Simulation summary

Crystal, Symmetry, Functional, Energy of formation [eV/atom]
GaAl2N2As, #4, GGA-PBE, -0.67
HfZrGe2O8, C2/m, GGA-PBEsol, -2.39